Calculated properties

When Ti_2/α-cristobalite SiO$_2$(101), F coverage 4.9 per nm² (most stable structure located, not reacted with the substrate) is calculated with HSE06+D3(BJ)//r²SCAN+rVV10 (remark: the same calculation in r2SCAN+rVV10 missed its lab check; rests on an intact structure that is metastable against reacting with the surface; the flat form isn't level), the binding energy per atom against isolated adatoms (positive if bound) is 1.24 eV, the energy to detach one atom as an isolated adatom is 2.48 eV and the binding energy per atom against free atoms (positive if bound) is 1.61 eV.

We ran r2SCAN meta-GGA on an O atom (bonded to 2 In and 1 Ga; 2.35 Å from the defect) at an O vacancy (charge 0; the missing O was bonded to 1 In and 3 Ga; nearest metals In at 1.5 Å, Ga at 1.6 Å, Ga at 2.7 Å, Ga at 2.7 Å and Ga at 3.1 Å) in amorphous InGaO_x (In/Ga = 1/1) (remark: not checked against measurements; a learned potential made the glass; includes a lasting rearrangement of the glass; with the core hole its sign may differ) and found that its initial-state O 1s binding-energy shift (relative to its element's mean in the defect-free film) is -0.15 eV and its initial-state O 1s binding-energy shift (relative to the same atom without the defect) is 0.14 eV.

We ran rev-vdW-DF2 on the reaction BN* → B* + N* on Si-terminated MnP-type RhSi(011) (axes b < a < c) and found that its B-N distance in the transition state (breaking bond) is 2.24 Å, its magnitude of the transition state's imaginary frequency (rigid slab) is 153 cm-1, its net Bader charge on the adsorbate in the transition state is -1.64 e and its zero-point correction to the forward barrier is -0.06 eV.

We ran HSE06 hybrid DFT on a Si dangling bond back-bonded to three C atoms near the SiO$_2$/4H-SiC(11$\bar{2}$0) interface (interface 2, depth 0.8 Å on the 4H-SiC side) (remark: one site in one model; this method failed its lab check) and found that its effective correlation energy U (charge 0) is 1.25 eV.

We ran HSE06 on r²SCAN geometries on an O atom (bonded to 1 In, 1 Ga and 1 Zn; 3.32 Å from the defect) at an O vacancy (charge +2; the missing O was bonded to 2 Ga and 1 Zn; nearest metals Ga at 2.1 Å, Zn at 2.4 Å, Zn at 3.1 Å, Ga at 3.2 Å and Zn at 3.5 Å) in amorphous multicomponent oxide with In, Ga and Zn cations in a mole ratio of 1:1:2 (remark: such values missed their lab check; a learned potential made the glass) and found that its quadrupole coupling C_Q of ¹⁷O is 5.14 MHz.

We ran rev-vdW-DF2 on pseudomorphic Ag on Ir(111) (remark: the same calculation in r2SCAN+rVV10 missed its lab check on wetting) and found that its energy per atom to add monolayer 1 from the unstrained bulk metal (negative if it wets) is -0.23 eV, its energy per atom to add monolayer 2 from the unstrained bulk metal is 0.03 eV, its energy per atom to add monolayer 3 from the unstrained bulk metal is 0.08 eV, its change in surface energy from the first monolayer, against the bulk metal is -0.56 J/m², its binding energy per atom of the first monolayer against free atoms (positive if bound) is 2.99 eV and its energy per atom to bury the first monolayer under the substrate's top layer is 0.91 eV.

When Pt3In7 (Im-3m) (r2SCAN structure) is calculated with r²SCAN + SOC + Boltzmann transport with a constant relaxation time (remark: the same calculation in r2SCAN missed its lab check on Hall coefficients for a constant mean free path; the mean Hall coefficient's sign depends on the scattering that is assumed), the ordinary weak-field Hall coefficient at 295 K (negative if electron-like) is -0.630 ×10⁻¹⁰ m³/C.

We ran r²SCAN ΔSCF on r²SCAN+rVV10 geometries on a Si atom (in SiH3; bonded to 3 H, and to O of the surface) of reacted Si2H6 (split into SiH3 (on Si) and H4OSi (with OH from the slab, with no bond to the surface)) on Si(100)-(2×1), with one OH and one H on each dimer, and every OH on the same side of the row (coverage 0.85 per nm²) (remark: not checked against measurements; other products may be lower) and found that its core-level Si 2p3/2 binding-energy shift (relative to Si bonded to 3 H and Si in gaseous Si2H6) is -0.78 eV, its initial-state part of the Si 2p3/2 shift (relative to Si bonded to 3 H and Si in gaseous Si2H6) is 0.11 eV and its final-state (screening) part of the Si 2p3/2 shift (relative to Si bonded to 3 H and Si in gaseous Si2H6) is -0.89 eV.